Simulation summary

Within r2SCAN meta-GGA, Ce2SbS5Br (P21/c) is found to have a minimum S–S interatomic distance of 2.08 Å, a Sb–S nearest-neighbor distance of 2.41 Å, a Ce–S nearest-neighbor distance of 2.94 Å and a Ce–Br nearest-neighbor distance of 3.07 Å.
Within r2SCAN meta-GGA, Mg₈Ni₂Pt (C2/m, No. 12) is found to have a Mg–Ni nearest-neighbor distance of 2.60 Å and a Mg–Pt nearest-neighbor distance of 2.69 Å.
Au₃Ca₃Zn₂ (Cmcm, No. 63) was studied in r2SCAN meta-GGA, where its Au–Zn nearest-neighbor distance equals 2.58 Å, its Ca–Au nearest-neighbor distance equals 3.10 Å and its Ca–Zn nearest-neighbor distance equals 3.11 Å.
Within r2SCAN meta-GGA, NiPt₂Ta (I4/mmm, No. 139) is found to have a minimum Pt–Pt interatomic distance of 2.72 Å and a Ta–Ni nearest-neighbor distance of 2.72 Å.
RaCoF6 (C2/m) was studied in r2SCAN+U, where its Co–F nearest-neighbor distance equals 1.78 Å and its Ra–F nearest-neighbor distance equals 2.85 Å.
Within r2SCAN meta-GGA, KNa3Cu2As2 (Pm) is found to have a Cu–As nearest-neighbor distance of 2.32 Å, a Na–As nearest-neighbor distance of 3.02 Å, a minimum Na–Na interatomic distance of 3.13 Å and a K–Na nearest-neighbor distance of 3.21 Å.
Ga₄La₃Ru₄ (I4̄3m, No. 217) was studied in r2SCAN meta-GGA, where its Ru–Ga nearest-neighbor distance equals 2.44 Å and its La–Ga nearest-neighbor distance equals 3.16 Å.
UBr4F (I4/m) was studied in r2SCAN+rVV10, where its U–F nearest-neighbor distance equals 2.23 Å and its U–Br nearest-neighbor distance equals 2.63 Å.
Within r2SCAN meta-GGA, AgGa₄Zn₂ (P1, No. 1) is found to have a minimum Zn–Zn interatomic distance of 2.46 Å, a Zn–Ga nearest-neighbor distance of 2.52 Å and an Ag–Ga nearest-neighbor distance of 2.68 Å.
Bi₂PdSc₆ (P6̄2m, No. 189) was studied in r2SCAN meta-GGA, where its Sc–Pd nearest-neighbor distance equals 2.73 Å and its Sc–Bi nearest-neighbor distance equals 3.06 Å.
Within r2SCAN+rVV10, Pd2SI2 (I41/amd) is found to have a Pd–S nearest-neighbor distance of 2.30 Å and a Pd–I nearest-neighbor distance of 2.63 Å.
LaPd5 (P6/mmm) was studied in r2SCAN meta-GGA, where its minimum Pd–Pd interatomic distance equals 2.67 Å and its La–Pd nearest-neighbor distance equals 3.08 Å.
Gd₄Se₄Te₃ (C2/m, No. 12) was studied in r2SCAN+rVV10, where its minimum Te–Te interatomic distance equals 2.77 Å, its Gd–Se nearest-neighbor distance equals 2.83 Å and its Gd–Te nearest-neighbor distance equals 3.11 Å.
CoRhZr₆ (I4/mmm, No. 139) was studied in r2SCAN meta-GGA, where its Zr–Co nearest-neighbor distance equals 2.82 Å, its Zr–Rh nearest-neighbor distance equals 2.82 Å and its minimum Zr–Zr interatomic distance equals 3.13 Å.
Within r2SCAN meta-GGA, IrPdRhS₄ (Imma, No. 74) is found to have a Pd–S nearest-neighbor distance of 2.35 Å, an Ir–S nearest-neighbor distance of 2.36 Å and a Rh–S nearest-neighbor distance of 2.37 Å.
Within r2SCAN+rVV10, K₂S₃Sn₂ (I2₁3, No. 199) is found to have a Sn–S nearest-neighbor distance of 2.56 Å and a K–S nearest-neighbor distance of 3.11 Å.